Q: What does RPBE//rev-vdW-DF2 give for CH₄* dissociation to CH₃* + H* over ε-TaN(101̄1) with N termination?
A: The activation energy from the adsorbed reactant is 0.40 eV and the apparent activation barrier, referenced to the gas-phase reactant is 0.38 eV.

Q: What does B2GP-PLYP-D3(BJ)//ωB97X-D3(BJ) give for the gas-phase dissociation TiCl3(O2CH) → TiCl2(O2CH) + Cl (remark: not checked against measurements)?
A: The energy required to break the bond at T = 0 K is 3.38 eV.

Q: What does PBE0-D3(BJ) on r2SCAN+rVV10 geometries give for the reaction Si-H + HCl → Si-Cl + H2 of one molecule with one Si-H bond in amorphous hydrogenated silicon carbide (a-SiC:H) containing 42 at.% hydrogen (Si₄₀C₄₄H₆₀ model) (one typical site, r(Si–H) = 1.51 Å, CN of attacked Si = 1 H + 3 C, CN of leaving H = 1 Si) (remark: the same calculation in r2SCAN+rVV10 missed its lab check on reaction energies; the glass is a bond-switching model)?
A: The overall reaction energy from the separated molecule and glass to the reacted glass and gaseous by-product (negative if exothermic) is -0.28 eV.

Q: What does r2SCAN+rVV10 give for the reaction Si-H* + AlEt3 → Si-AlEt2* + C2H6 (ligand exchange on a hydrogen-ended surface) on Si(100)-(2×1):H, one H per surface dimer atom (slab model with a 1.18 nm² lateral cell) (remark: not checked against measurements)?
A: The activation barrier from the adsorbed state is 0.78 eV, the ΔETS with reactants at infinite separation as reference is 0.11 eV, the Ea,rev (from adsorbed products) is 1.29 eV and the max(Ej − Ei) over all states i and later states j of the reaction path, including the desorbed state is 0.78 eV.

Task: estimate the transition-state theory on ωB97M-V//PBE0-D3(BJ) result for the gas-phase reaction Te(OEt)2 + NH3 → Te(NH2)(OEt) + EtOH (remark: not checked against measurements; the barrier from the reactants' complex may be much higher).
Answer: log10(k′/s⁻¹), with k′ the pseudo-first-order rate constant at 100 Pa co-reactant and 200 °C -6.3, log10(k′/s⁻¹), with k′ the pseudo-first-order rate constant at 100 Pa co-reactant and 300 °C -4.7 and log10(k′/s⁻¹), with k′ the pseudo-first-order rate constant at 100 Pa co-reactant and 400 °C -3.6

Task: estimate the DFT-r2SCAN result for an O atom (bonded to 1 In, 1 Ga and 1 Zn; 3.77 Å from the defect) at interstitial H (charge -1; as a hydroxyl; nearest metals In at 2.6 Å, Zn at 2.7 Å, In at 2.7 Å, Ga at 3.0 Å and Ga at 3.1 Å) in low-density a-InGaZnO₄ (ρ = 4.75 g/cm³) (remark: such values missed their lab check; a learned potential made the glass; metals trap two of the electrons, and in HSE06 such forms are almost never as stable as charge +1).
Answer: ¹⁷O quadrupolar coupling constant C_Q 4.03 MHz and ηQ 0.54

Task: estimate the B2GP-PLYP-D3(BJ)//ωB97X-D3(BJ) result for the CF₂ClCF₂ + F⁻ channel of DEA to gaseous C₂F₅Cl (parent molecule: chloropentafluoroethane) (remark: not checked against measurements).
Answer: 0 K thermochemical limit for the reaction 1.83 eV

Q: What does scalar-relativistic Hartree-Fock give for an isolated pair of neutral Ta and Au atoms (lowest electronic state found, classical scattering by the repulsive part of the potential, by centre-of-mass energy) (remark: not checked against measurements)?
A: The σMT(E = 100 eV) is 5.48 Å², the σMT(E = 300 eV) is 3.65 Å², the σMT(E = 1000 eV) is 2.20 Å² and the σMT(E = 3000 eV) is 1.30 Å².

Q: What does DD-RSH-CAM give for ruthenium at an interstitial site in ordered Ge₀.₂₅Si₀.₇₅ (P4̄m2) (alloy with ordered site occupancies) (remark: a lower state may be missing; a charge may not be stable; this method missed its lab check)?
A: The max. stable charge state q is 1 e and the lower limit of the stable charge states is 0.00 e.

Q: What does rev-vdW-DF2 give for the O adatom on Rh(110) (O coverage 1.6 atoms/nm², lowest-energy site)?
A: The smallest of the three oxygen vibration frequencies in the rigid-lattice approximation is 150 cm⁻¹, the ν_mid(O) (middle of 3 modes, fixed host) is 441 cm⁻¹ and the wavenumber ν̃ of the highest of three localised oxygen vibrations in a static lattice is 540 cm⁻¹.

Q: What does LAK on r2SCAN geometries give for an O atom (neighbours Ga at 1.87 Å (which has 5 O), Zn at 1.94 Å (4 O), Zn at 2.02 Å (5 O), Zn at 2.33 Å (5 O); 2.52 Å from the defect) at interstitial H (charge 0; as H on metal; nearest metals Zn at 1.8 Å, Zn at 1.8 Å, Zn at 2.1 Å, Zn at 2.4 Å and Ga at 3.0 Å) in amorphous mixed oxide of indium, gallium and zinc in the atomic proportions 1:3:6 (remark: a learned potential made the glass; the structure isn't a minimum in HSE06; this form is never the stable one in HSE06)?
A: The Fermi contact coupling A_iso of ¹⁷O is -18.6 MHz, the ¹⁷O hyperfine principal value (smallest in magnitude) is -2.8 MHz, the intermediate-magnitude principal value of the ¹⁷O hyperfine tensor is -3.0 MHz and the principal value of A(¹⁷O) with the largest magnitude is -49.9 MHz.

Task: estimate the LAK on r2SCAN geometries result for ZnO (P63mc) with Al on 6.25% of the Zn sites (2.6×10²¹ cm⁻³) (periodic array of neutral dopants, at the undoped r2SCAN lattice, no spin-orbit coupling) (remark: the same calculation in HSE06 missed its lab check).
Answer: Drude effective mass in the c direction of the dopant-free host with the same number of electrons in rigid bands 0.567 m_0 and basal-plane (⊥ c) electron conductivity mass of the pristine host under equivalent rigid-band n-type doping 0.586 m_0

Q: What does r2SCAN+rVV10//rev-vdW-DF2 give for Rh–ligand bond breaking in Rh(CH₃C(CH₂)CH₃)(CO)₂* to produce Rh(CO)₂* + CH₃C(CH₂)CH₃* on the Al/Rh-terminated RhAl(110) slab (remark: the same calculation in rev-vdW-DF2 missed its lab check)?
A: The activation energy from the adsorbed reactant is 0.67 eV.

Q: What does rev-vdW-DF2 give for the surface reaction CH₃NH₂(a) → CH₃NH(a) + H(a) on the Si termination of hexagonal MoSi₂(101̄1) (remark: not checked against measurements)?
A: The reaction energy for separately adsorbed reactants and products is -0.55 eV.

Task: estimate the ωB97M-V//ωB97X-D3(BJ) result for the gas-phase reaction MoO2Br2 + cyclo[OSiH2OSiH2OSiH2OSiH2] → MoO2(OSiH2OSiH2OSiH2OSiH2Br)Br (second reactant: a molecular model of a siloxane ring of four Si; surface modeled: silica) (remark: not checked against measurements).
Answer: 298 K reaction enthalpy 2.4 kJ/mol, ΔG of reaction at 100 °C and 1 bar 72.7 kJ/mol, ΔG of reaction at 200 °C and 1 bar 92.1 kJ/mol, ΔG of reaction at 300 °C and 1 bar 111.3 kJ/mol and ΔG of reaction at 400 °C and 1 bar 130.3 kJ/mol

Task: estimate the RPBE result for off-center H on Al's site in Al3Nb (I4/mmm) (the 4d Al site, D022 structure) (remark: not checked against measurements).
Answer: relative formation energy of H (most stable site = 0) under extreme Al-rich conditions, at which a native defect forms at no energy cost 2.22 eV, relative formation energy of H (most stable site = 0) under extreme Nb-rich conditions, at which a native defect forms at no energy cost 0.97 eV and defect formation energy relative to the lowest-energy H site, with chemical potentials halfway between their extremes 1.45 eV

Q: What does optB88-vdW//rev-vdW-DF2 give for CH₃C(O)CHCCH₂* → CH₃C(CH)O* + CH₂C* on Si-terminated NiSi₂(111) (remark: not checked against measurements)?
A: The reaction energy for separately adsorbed reactants and products is 0.57 eV.

Task: estimate the r2SCAN+rVV10 result for anatase TiO2 with 1 Y for Ti and 1 Ta for Ti in 8 formula units (lowest arrangement found, stress-free, space group P1) (remark: not checked against measurements).
Answer: average length of the bonds to titanium 1.939 Å, minimum bond length around Ti 1.791 Å, effective CN of Ti atoms 5.7, maximum Ti displacement from the ideal position 0.29 Å, average length of the bonds to yttrium 2.214 Å and minimum bond length around Y 2.137 Å

Task: estimate the transition-state theory on r2SCAN+rVV10 result for tricarbonyl(trimethylenemethane)ruthenium adsorbed on a full inhibitor layer of aniline (bound by aniline + OH* → C6H6N* + H2O; 3.8 per nm²), less one molecule per cell, on amorphous-like RuO₂ layer on Ru(0001) with 3.8 surface OH per nm² (modelling Ru's native oxide) (1.57 nm² of surface per supercell) (remark: not checked against measurements; one patch of a glass that a learned potential made; with estimated vibrations).
Answer: kB T² d ln k_des/dT for molecular desorption at 250 °C 0.80 eV, log10 of the prefactor of molecular desorption in s⁻¹ at 250 °C 17.6, decadic logarithm of the molecular desorption rate constant in s⁻¹ at 150 °C 7.9, decadic logarithm of the molecular desorption rate constant in s⁻¹ at 250 °C 9.8 and decadic logarithm of the molecular desorption rate constant in s⁻¹ at 350 °C 11.0

Q: What does ωB97M-V//ωB97X-D3(BJ) give for gaseous AsH(tBu) (name: (tert-butyl)hydridoarsenic) (remark: not checked against measurements)?
A: The vertical ionization energy is 8.23 eV, the AIE (cation rearranges) is 7.63 eV, the electron affinity at the fixed neutral geometry is 1.00 eV, the AEA is 1.08 eV and the VDE of the anion is 1.09 eV.

Q: What does CCSD(T)//ωB97X-D3(BJ) give for the gas-phase dissociative electron attachment e⁻ + RhMeF → RhMe + F⁻ (remark: not checked against measurements; a ground state's spin is unsure)?
A: The 0 K thermochemical limit for the reaction is 0.50 eV.

Task: estimate the rev-vdW-DF2 result for TiNF₃* dissociation to TiNF₂* + F* on the TiN(100) surface exposing both N and Ti (remark: this method missed its lab check).
Answer: activation energy from the adsorbed reactant 1.40 eV

Task: estimate the harmonic transition-state theory on r2SCAN+rVV10//rev-vdW-DF2 result for the reaction cyclo[CH(SiH2)CHCHCHCH]* → cyclo[CH(SiH)CHCHCHCH]* + H* on Ni/Si-terminated NiSi(010) (axes b < a < c) (remark: the same calculation in rev-vdW-DF2 missed its lab check on barriers).
Answer: log10 k_fwd (s⁻¹) at 200 °C 11.0, log10 k_fwd (s⁻¹) at 300 °C 11.4, log10 k_fwd (s⁻¹) at 400 °C 11.7 and log10 of the reverse rate constant in s⁻¹ at 300 °C, per site at unit coverages 8.0

Q: What does DFT-r2SCAN give for the Σ3 (110) twist grain boundary in bcc Mo (remark: this method missed its lab check)?
A: The EGB is 0.673 J m⁻² and the excess volume per area, ΔV/A is 0.07 Å.

Q: What does scalar-relativistic r2SCAN give for the Y + Ir system (two neutral atoms in free space) (minimum-energy electronic state among those found)?
A: The energy of the next electron configuration found above the lowest at 0.35 Å separation is 0.31 eV, the energy of the next electron configuration found above the lowest at 0.4 Å separation is 0.21 eV, the energy of the next electron configuration found above the lowest at 0.45 Å separation is 0.02 eV, the energy of the next electron configuration found above the lowest at 0.5 Å separation is 0.44 eV, the energy of the next electron configuration found above the lowest at 0.6 Å separation is 0.23 eV and the energy of the next electron configuration found above the lowest at 0.7 Å separation is 0.46 eV.

Q: What does binary-encounter-Bethe (BEB) theory on Hartree-Fock orbitals with an ωB97M-V threshold give for gaseous ScCl2(SH) (name: dichloro(sulfanyl)scandium) (remark: not checked against measurements; Hartree-Fock's electronic state may differ from DFT's)?
A: The total electron impact ionisation cross-section at 12 eV is 0.330 Å², the total electron impact ionisation cross-section at 15 eV is 1.99 Å², the total electron impact ionisation cross-section at 20 eV is 5.48 Å², the total electron impact ionisation cross-section at 30 eV is 9.62 Å², the total electron impact ionisation cross-section at 50 eV is 12.6 Å² and the total electron impact ionisation cross-section at 70 eV is 13.1 Å².

Q: What does HSE06 (partly with r2SCAN force constants) + T-matrix and Boltzmann transport give for a substitutional beryllium impurity at the germanium site in zinc-blende Ge₀.₅Si₀.₅ (F4̄3m) (ordered structure, -2 charge state, electron-phonon scattering neglected) (remark: the same calculation in r2SCAN missed its lab check on dopants that give free carriers; from a small supercell, whose images affect the defect strongly; the real, disordered material conducts heat much less well)?
A: The lattice contribution to the thermal conductivity at 300 K with 1 × 10¹⁷ defects per cm³ is 133 W/(m·K), the κ_lat(300 K) at a defect concentration of 1×10¹⁸ cm⁻³ is 132 W/(m·K), the lattice thermal conductivity κl (300 K, 1e19 defects/cm³) is 123 W/(m·K), the lattice heat conductivity for 1 × 10²⁰ defects per cubic centimetre at 300 K is 82.0 W/(m·K) and the lattice thermal conductivity at 300 K for a defect concentration of 1 × 10²¹ cm⁻³ is 30.7 W/(m·K).

Q: What does HSE06 (relaxed in HSE06) give for interstitial hydrogen in amorphous gallium zinc oxide (Ga:Zn = 2:1) (averaged across sites) (remark: a learned potential made the glass; not checked against measurements; some of its traps are shallow in r2SCAN, and may ionise in a larger cell)?
A: The hydride-to-hydroxyl conversion energy at charge -1 with two electrons trapped beside the OH is -0.17 eV.

Task: estimate the PBEsol ΔSCF on r2SCAN+rVV10 geometries result for a C atom (in a molecule with no bond to the surface; bonded to 2 H, N and C; one of 4 alike) of intact adsorbed Zr(NEtMe)4 on amorphous SiO₂ surface with OH at an areal density of 4.1 nm⁻² (at a coverage of 0.69/nm²) (remark: not checked against measurements; one small patch, and a learned potential made the glass; the surface is metastable, as it has a lower form; at best metastable, as a reacted form is lower).
Answer: core-level C 1s binding-energy shift (relative to C bonded to 2 H, N and C in gaseous Zr(NEtMe)4) 0.07 eV

Q: What does r2SCAN on r2SCAN+rVV10 geometries give for the reaction Si-O + HF → Si-F + H-O of one molecule with one Si-O bond in FSG (SiOF) with 7 at.% F (modeled as Si₃₆F₈O₆₈) (attack at the Si of one SiO4 unit, 1.62 Å bond taken as typical, leaving O shared by 2 Si with a bridging angle of 142°) (remark: barely checked against measurements; the glass is a bond-switching model; probably about 0.2 eV too low, to judge by coupled cluster on molecules)?
A: The E(TS) − E(free molecule) − E(empty glass) is 1.07 eV and the ETS − E(lowest state of the molecule beside the bond) is 1.44 eV.

Q: What does r2SCAN+rVV10 give for ZnO (wurtzite), Hf content 2.08% of cation sites, compensating cation vacancies 2.08% of cation sites (unstressed, disorder represented by a single Zn₄₆HfO₄₈ quasirandom cell) (remark: this method missed its lab check)?
A: The high-frequency dielectric constant perpendicular to the c axis is 4.32 and the high-frequency dielectric constant parallel to the c axis is 4.37.

Q: What does ωB97M-V//r2SCAN+rVV10 give for EtCOOH adsorbed on diamond(100)-(2×1), with one H on each dimer atom (undissociated, 0.99 molecules/nm²) (remark: not checked against measurements)?
A: The adsorption energy (negative if bound) is -0.44 eV.